CoCl adsorbed on Cl-precovered (8.1 nm⁻²) Si-terminated CoSi$_2$(111), 1.12 nm² cell; optB88-vdW//rev-vdW-DF2 (remark: the same calculation in rev-vdW-DF2 missed its lab check on clean surfaces; the layer rearranges into a higher form than its reference, and a lower one may exist); formation energy with Co(s), HCl(g) and H$_2$(g) as reference states: 1.25 eV; weakening of adsorption relative to the clean surface (positive if weaker): 2.43 eV
amorphous indium gallium oxide (3:1 In:Ga) with one O replaced by N, at an O site originally bonded to Ga at 1.91 Å, In at 2.20 Å, In at 2.21 Å, In at 2.33 Å, Fermi level at the conduction band minimum, against ½N2 and ½O2; HSE06 (remark: a learned potential made the glass; not checked against measurements, and a related check on crystals missed; a single hole may be bound too weakly; one site in one model); defect formation energy E^f[X^q] for q = 0: 4.99 eV
CHCHC adsorbed on Ni-terminated δ-Ni2Si(100) (axes b < a < c); r2SCAN+rVV10//rev-vdW-DF2 (remark: the same calculation in rev-vdW-DF2 missed its lab check); E$_f$ (vs. CH$_4$(g), H$_2$(g)): 3.88 eV
nitrogen substituting for oxygen in amorphous InGaZnO$_4$, mean over sites, Fermi level at the conduction band minimum, against ½N2 and ½O2; DD-PBE0 (remark: a learned potential made the glass; not checked against measurements, and a related check on crystals missed; a single hole may be bound too weakly); defect formation energy E^f[X^q] for q = 0: 4.72 eV
CH$_3$C(C)NC(CH$_3$)NC(CH$_2$)CH$_2$/Cu(111) adsorption system; RPBE//rev-vdW-DF2 (remark: the same calculation in rev-vdW-DF2 missed its lab check); E$_{form}$ (ref. CH$_4$(g), NH$_3$(g), H$_2$(g)): 13.92 eV
Mo((CH3)3CNH)((CH3)3CN)(NH3) adsorbed on Mo/N-terminated β-Mo2N(001); r2SCAN+rVV10//rev-vdW-DF2 (remark: the same calculation in rev-vdW-DF2 missed its lab check; the program warned about an electronic state); ΔE$_f$ [Mo(s), CH$_4$(g), NH$_3$(g), H$_2$(g) reference]: 2.84 eV
AlH(N(CH$_3$)$_2$)* on Al-terminated Al$_3$Ta(110); rev-vdW-DF2 (remark: this method missed its lab check); ΔE$_f$ [Al(s), CH$_4$(g), NH$_3$(g), H$_2$(g) reference]: 0.52 eV
a-InGaZnO (In:Ga:Zn = 1:1:4) with one O atom replaced by F, at an O site originally bonded to Ga at 1.84 Å, Zn at 1.92 Å, In at 2.17 Å, Fermi level at the conduction band minimum, against ½F2 and ½O2; HSE06 (relaxed in HSE06) (remark: a learned potential made the glass; not checked against measurements; one site in one model); defect formation energy E^f[X^q] for q = +1: -1.11 eV; defect formation energy E^f[X^q] for q = -1: 0.07 eV
V_O near the orthorhombic Hf$_{0.5}$Zr$_{0.5}$O$_2$(100)/amorphous SiO$_2$ interface, 0.7 Å into the amorphous SiO2 from interface 2, at a site bonded to 1 Hf + 1 Si, Fermi level at the VBM of orthorhombic Hf0.5Zr0.5O2, against O2 molecules; r2SCAN (remark: one site in one model; includes a wider rearrangement of the stack; probably a metastable form; not checked against measurements); E^f (q = +2): -2.46 eV
NH$_2$ adsorbed on Rh(111) with an C precoverage of 4.0 nm⁻², 1.01 nm² cell; RPBE//rev-vdW-DF2 (remark: the same calculation in rev-vdW-DF2 missed its lab check on clean surfaces); E$_f$ (vs. NH$_3$(g), H$_2$(g)): 0.25 eV; weakening of adsorption relative to the clean surface (positive if weaker): 0.17 eV
SiH3SiH2SiH2 adsorbed on Si-terminated tetragonal MoSi2(112); rev-vdW-DF2 (remark: this method missed its lab check); E$_f$ (vs. SiH$_4$(g), H$_2$(g)): -1.02 eV
O interstitial in amorphous In$_2$O$_3$, at a site where it rests at charge 0 as a peroxide ion, with O bonded to In at 2.12 Å, In at 2.20 Å, and O bonded to In at 2.17 Å, In at 2.21 Å, Fermi level at the conduction band minimum, against ½O2; DD-PBE0 (remark: a learned potential made the glass; not checked against measurements, and a related check on crystals missed; one site in one model); defect formation energy E^f[X^q] for q = 0: 0.97 eV; defect formation energy E^f[X^q] for q = -2: -0.06 eV
V_O near the interfaces of a HfO$_2$/SiO$_2$ bilayer on Si(001), 0.1 Å into the amorphous SiO2 from interface 1, the upper (001) face of Si against SiO2, at a site bonded to 2 Si, Fermi level at the VBM of Si, against O2 molecules; HSE06 (remark: one site in one model; not checked against measurements); E^f (q = 0): 4.45 eV; E^f (q = -1): 7.58 eV; E^f (q = -2): 9.08 eV
a-InGaZnO (In:Ga:Zn = 3:1:2) with one O atom replaced by F, at an O site originally bonded to Ga at 1.95 Å, In at 2.08 Å, In at 2.19 Å, In at 2.27 Å, Fermi level at the conduction band minimum, against ½F2 and ½O2; HSE06 (relaxed in HSE06) (remark: a learned potential made the glass; not checked against measurements; one site in one model); defect formation energy E^f[X^q] for q = +1: -0.55 eV; defect formation energy E^f[X^q] for q = -1: -0.20 eV
atomic O adsorbed on Si-terminated IrSi(011) (axes b < a < c); RPBE//rev-vdW-DF2 (remark: the same calculation in rev-vdW-DF2 missed its lab check); E$_f$ (vs. H$_2$O(g), H$_2$(g)): 0.47 eV
CH3CH(CH3)C(CH3)CH3 adsorbed on Al-terminated RuAl(100); rev-vdW-DF2 (remark: this method missed its lab check); E$_f$ (vs. CH$_4$(g), H$_2$(g)): 3.18 eV
IrO(acac) adsorbed on Ir(111), acac: acetylacetonate; rev-vdW-DF2 (remark: this method missed its lab check); ΔE$_f$ [Ir(s), CH$_4$(g), H$_2$O(g), H$_2$(g) reference]: 6.03 eV
Ti(C$_6$H$_6$)/γ-TiAl(110) (Al-terminated); RPBE//rev-vdW-DF2 (remark: the same calculation in rev-vdW-DF2 missed its lab check; may include the slab's own magnetism); formation energy with Ti(s), CH$_4$(g) and H$_2$(g) as reference states: 6.00 eV
SiFCH$_3$/Ru(0001) adsorption system; rev-vdW-DF2 (remark: this method missed its lab check); ΔE$_f$ [CH$_4$(g)/SiH$_4$(g)/HF(g)/H$_2$(g) reference]: -2.44 eV
interstitial H near the interface of SiO$_2$ on the polar faces of GaN, 3.9 Å into the amorphous SiO2 from interface 2, the N face, (000-1), of GaN against SiO2, bonded to 1 O at charge +1, bonded to 1 Ga at charge -1, Fermi level at the VBM of GaN, against H2 molecules; r2SCAN (remark: one site in one model; not checked against measurements); E^f (q = +1): -2.30 eV
Al(N(CH3)2)(acac) adsorbed on Al/Ir-terminated IrAl(110), acac: acetylacetonate; r2SCAN+rVV10//rev-vdW-DF2 (remark: the same calculation in rev-vdW-DF2 missed its lab check); formation energy with Al(s), CH$_4$(g), H$_2$O(g), NH$_3$(g) and H$_2$(g) as reference species: 3.03 eV
amorphous indium zinc oxide (5:1 In:Zn) with one O replaced by F, at an O site originally bonded to In at 2.10 Å, In at 2.11 Å, In at 2.15 Å, Fermi level at the conduction band minimum, against ½F2 and ½O2; HSE06 (remark: a learned potential made the glass; not checked against measurements; one site in one model; may include the glass's own relaxation; the ion has left its site, so it's more like an interstitial near a neutral vacancy; in a larger cell the conduction band may take its electrons); defect formation energy E^f[X^q] for q = -1: 0.99 eV
F interstitial in amorphous In-Ga-Zn-O (In:Ga:Zn = 2:2:1), at a site where it rests at charge -1 as a fluoride ion, with F bonded to In at 2.20 Å, In at 2.28 Å, Zn at 2.29 Å, Fermi level at the conduction band minimum, against ½F2; DD-PBE0 (remark: a learned potential made the glass; not checked against measurements; one site in one model); defect formation energy E^f[X^q] for q = -1: -3.36 eV
a-InGaZnO (In:Ga:Zn = 1:3:2) with one O atom replaced by F, at an O site originally bonded to Ga at 1.82 Å, Zn at 1.99 Å, Zn at 2.00 Å, Zn at 2.02 Å, Fermi level at the conduction band minimum, against ½F2 and ½O2; HSE06 (relaxed in HSE06) (remark: a learned potential made the glass; not checked against measurements; one site in one model); defect formation energy E^f[X^q] for q = +1: -0.57 eV; defect formation energy E^f[X^q] for q = -1: 0.18 eV